1. RbNbS₃(010) surface (Cmc2₁, no. 36), 12.1 Å thin film: GAM conduction band minimum below the vacuum level 4.53 eV
2. Tl₂PtCl₄Br₂(101) surface (I4/mmm, no. 139), 5.7 Å thin film: DFT-PBEsol conduction band minimum below the vacuum level 4.99 eV
3. NaO2Br (P21/c), (010) surface, 5.7 Å film: DFT-PBEsol conduction band minimum below the vacuum level 2.79 eV
4. ordered GaP₀.₂As₀.₈(100) surface (Imm2, no. 44), 6.0 Å thin film: DFT-PBEsol conduction band minimum below the vacuum level 4.90 eV
5. MgHg3S3Se (R3m), (11-20) surface, 6.3 Å film: HISS+SOC conduction band minimum below the vacuum level 4.03 eV
6. Bi₅SbSe₃Te₆ (Cm, no. 8), 2D sheet, 2 layers thick: SCAN+rVV10 (remark: doubtful) conduction band minimum below the vacuum level 4.89 eV
7. CaSb(101̄0) surface (P6₃/mmc, no. 194), 8.2 Å thin film: HISS conduction band minimum below the vacuum level 2.85 eV
8. Ga₂O₃(010) surface (Pbcn, no. 60), 7.5 Å thin film: DFT-r2SCAN conduction band minimum below the vacuum level 5.30 eV [experiment: Ga2O3 (C2/m): electron affinity 4 eV (approximate)]
9. NaIBr₂(112̄0) surface (P6₃/mmc, no. 194), 4.6 Å thin film: r2SCAN+D3(BJ) conduction band minimum below the vacuum level 4.45 eV
10. Li₄SrBi₂(101̄0) surface (R3̄m, no. 166), 6.9 Å thin film: DFT (LDA) conduction band minimum below the vacuum level 3.30 eV
11. CdGa2HfO6 (P-3m1), (11-20) surface, 3.4 Å film: DFT-r2SCAN conduction band minimum below the vacuum level 3.90 eV
12. BSe, C dopant on a B site (CB) in a sheet, sublattice concentration 1/32: DFT-r2SCAN (remark: doubtful) conduction band minimum below the vacuum level 3.25 eV
13. Sr₂Nb₂O₇(110) surface (C2/m, no. 12), 16.9 Å thin film: DFT-HSE06 conduction band minimum below the vacuum level 1.66 eV
14. MgHgO2 (C2/c), (001) surface, 8.0 Å film: DFT-PBEsol conduction band minimum below the vacuum level 3.58 eV
15. Mg₂Cd₃Se₂Te₃(100) surface (Imm2, no. 44), 6.7 Å thin film: DFT-r2SCAN (remark: doubtful: the cells may differ in a second way, such as a distortion that only some of them made, so their differences needn't come from the stated change) conduction band minimum below the vacuum level 3.71 eV
16. HfTeSe4 (P2/m), sheet, 3 layers: HSE06+D3(BJ) conduction band minimum below the vacuum level 4.51 eV
17. Sr2Ta2O7 (C2/m), (110) surface, 5.6 Å film: HSE12s+SOC conduction band minimum below the vacuum level 2.21 eV
18. In₅PAsSb₃(010) surface (Imm2, no. 44), 8.9 Å thin film: DFT (LDA) conduction band minimum below the vacuum level 4.26 eV
19. RbMgRhCl₆(112̄0) surface (P312, no. 149), 9.4 Å thin film: HISS conduction band minimum below the vacuum level 5.08 eV
20. Li2PtBr6 (P-31m), sheet, 3 layers: HSE12s conduction band minimum below the vacuum level 4.97 eV
21. Cs₂SnBr₄I₂(101) surface (I4/mmm, no. 139), 12.8 Å thin film: HSE12 conduction band minimum below the vacuum level 4.35 eV
22. ordered SnS₀.₅Se₀.₅ (Pmc2₁, no. 26), 2D sheet, 1 monolayer: HSE06@PBE conduction band minimum below the vacuum level 3.06 eV
23. RbAlPH(112̄0) surface (P6₃mc, no. 186), 7.9 Å thin film: HSE03 conduction band minimum below the vacuum level 1.51 eV
24. Ba2MgS2I2 (I4/mmm), (100) surface, 12.4 Å film: TM conduction band minimum below the vacuum level 2.40 eV
25. Ba₃CrN₃(0001) surface (P6₃/m, no. 176), 10.8 Å thin film: r2SCAN+rVV10 conduction band minimum below the vacuum level 1.98 eV
26. InAl₃As₂Sb₂(112̄0) surface (P3m1, no. 156), 4.2 Å thin film: DFT-HSE06 conduction band minimum below the vacuum level 3.53 eV
27. Hf₂CN₄(101̄1) surface (P3̄m1, no. 164), 8.5 Å thin film: DFT-PBEsol conduction band minimum below the vacuum level 2.82 eV
28. AsSeCl (P2₁/m, no. 11), 2D sheet, 2 layers thick: DFT (LDA) conduction band minimum below the vacuum level 4.89 eV
29. TiGeO4 (P21/c), (001) surface, 4.9 Å film: DFT-PBEsol conduction band minimum below the vacuum level 4.72 eV
30. TiBr₂ (C2/m, no. 12), 2D sheet, 2 layers thick: HSE06+D3 conduction band minimum below the vacuum level 4.10 eV
31. PbSnSSe (Pm, no. 6), 2D sheet, 1 monolayer: DFT-r2SCAN (remark: doubtful) conduction band minimum below the vacuum level 4.00 eV
32. CsTaSBr₄(100) surface (C2, no. 5), 16.9 Å thin film: DFT-r2SCAN conduction band minimum below the vacuum level 4.54 eV